compound; space group; case; method; remark; result
[Cd(HPO4)(H2O)5]⁰(aq); -; "distorted octahedral, singlet, ligand bound by 1 phosphoryl O, protonated at phosphoryl O; ligand, in any protonation state: phosphate"; B3LYP-D4/C-PCM with no outer waters; -; "bond length from Cd to the ligand's phosphoryl O 2.260 Å; shortest bond distance between cadmium and an aqua ligand 2.313 Å; longest Cd–O(H2O) bond 2.433 Å"
CrB-type HfAl; Cmcm; single-crystalline, specularity parameter p = 0, average over crystal orientations; PBEsol + a Boltzmann size-effect model; "not checked against measurements; its bulk resistivity comes from a calculation that missed its lab check"; "resistivity at 295 K for a film thickness of 5 nm 53.7 μΩ·cm; resistivity at 295 K for a film thickness of 10 nm 44.7 μΩ·cm; resistivity at 295 K for a film thickness of 20 nm 40.2 μΩ·cm; resistivity at 295 K for a film thickness of 50 nm 37.8 μΩ·cm"
bare monoclinic WO3(001); -; ordered monolayer of the amine C12H27N (R-NH2 → RNH2*, R = dodecyl), 1.84 molecules per nm², 1 per cell; rev-vdW-DF2; "this kind of calculation missed its lab check; such changes were mostly too negative"; ΔWF upon coating (vacuum-level offset, band bending not included) -1.28 eV
Br loss from TaBr5* to give TaBr4* and Br* on the N-terminated (10-11) facet of epsilon-TaN; -; -; harmonic transition-state theory on r2SCAN+rVV10//rev-vdW-DF2; "the same calculation in rev-vdW-DF2 missed its lab check on barriers; it probably has a faster way to split; a reactant or product has no intact minimum"; log10 of the reverse rate constant in s⁻¹ at 300 °C, per site at unit coverages -6.3
H_i in amorphous InGaZnO4 generated with a cooling rate of 3 K/ps; -; -; DFT-HSE06; "a learned potential made the glass; not checked against measurements; the RPA puts such levels lower in energy; some of its traps are shallow in r2SCAN, and may ionise in a larger cell"; sample-to-sample standard deviation of the +1/-1 charge-state transition level, between the ground-state sites of each charge 0.11 eV
Ir_Ru substitutional defect in amorphous Ru37Ta37N26; -; mean across local environments, one per site; DFT-r2SCAN; "not checked against measurements; a learned potential made the glass; only 1 site gave a value; sites were chosen for an easy hop of the host's atom"; "binding energy to a neighboring Ru vacancy (positive = attractive) 0.05 eV; ΔE_a vs Ru self-diffusion, vacancy hop (barrier difference − binding) 0.03 eV"
Σ83 (735)[11-2] symmetric tilt grain boundary in diamond-cubic C; -; -; DFT-r2SCAN; -; shortest C–C interatomic distance 1.44 Å
tetragonal SrPtGe3; I4mm; structure optimized with r2SCAN; DFT-HSE06; -; "product of bulk resistivity and electron mean free path for current along a, with constant mean free path 16.3 ×10⁻¹⁶ Ω m²; ρλ along the c axis at constant λ 20.8 ×10⁻¹⁶ Ω m²; ρλ product (constant mean free path, from the direction-averaged conductivity) 17.6 ×10⁻¹⁶ Ω m²"
Rh_Ti substitutional defect in amorphous TiB2; -; mean across local environments, one per site; RPBE on r2SCAN geometries; "not checked against measurements; a learned potential made the glass"; E_sub (vs. bulk Rh and bulk Ti) 1.07 eV
reaction Ru(CH3C(O)CC(CH3)O)(acac)(CO)2* → Ru(acac)(CO)2* + CH3C(O)CC(CH3)O* on Ru/Si-terminated CsCl-type RuSi(110); -; acac: acetylacetonate; rev-vdW-DF2; this method missed its lab check; intrinsic activation energy of the surface step, from the adsorbed reactant 0.09 eV
SiClI on the Si/Ti-terminated C54 TiSi2(131) surface (a < b < c setting); -; -; RPBE//rev-vdW-DF2; the same calculation in rev-vdW-DF2 missed its lab check; formation energy referenced to gas-phase HCl, SiH4, HI and H2 -2.80 eV
amorphous TiO2 with 4.1 OH per nm²; -; "reaction Ru(tmm)(CO)3 → Ru(tmm)(CO)2* + CO (Ru(tmm)(CO)3 = tricarbonyl(trimethylenemethane)ruthenium) at a full inhibitor layer of acetylacetone (enol) (bound by Hacac + OH* → C5H7O2* + H2O; 2.0 per nm²), less one molecule per cell,, 1.46 nm² cell, gas at 10 Pa"; transition-state theory on ωB97M-V//r2SCAN+rVV10; "not checked against measurements; from a constrained structure, not a true saddle; one patch of a glass that a learned potential made; with estimated vibrations"; "Arrhenius activation energy of the reaction from the adsorbed state at 250 °C 1.93 eV; log10 of the rate constant from the adsorbed state in s⁻¹ at 250 °C -5.9; log k_b (base 10, backward reaction, s⁻¹) at 250 °C 4.2; log10 of the reaction probability per surface collision at 250 °C -16.3"
gas-phase reaction CoH(PF3)4 → Co(PF3)4 + H; -; -; ωB97M-V//PBE0-D3(BJ); not checked against measurements; reaction enthalpy at 298 K 288.7 kJ/mol
wurtzite GaN with Ca on 25% of the cation sites and Si on 25% of the cation sites; -; stress-free, one quasi-random Ga24Ca12Si12N48 cell; HSE06 on r2SCAN+rVV10 geometries; this method missed its lab check; calculated electronic band gap (counting any defect levels) 2.65 eV
cubic Nb; Im-3m; migration of the Co interstitial; RPBE on r2SCAN geometries; the same calculation in r2SCAN missed its lab check; energy of the highest transition state relative to the substitutional impurity 2.04 eV
MoP; P-6m2; free-standing 1.75 nm thick (0001) film, 11 atomic layers, both faces Mo-terminated, with 5.5 O atoms/nm² adsorbed in an ordered layer on the top face, 300 K, current along [1-100]; RPBE on rescaled r2SCAN geometries; not checked against measurements; "width-normalised Sharvin conductance G_Sh/W 12.3 G₀/nm; specific ballistic conductance G_b/A 0.541 ×10¹⁵ S/m²; ballistic conductance per unit area relative to bulk 0.906; σ/σ_bulk in the constant relaxation time approximation with τ = τ_bulk 0.590; ballistic conductance normalized to the clean-film value in the same crystallographic direction 0.893"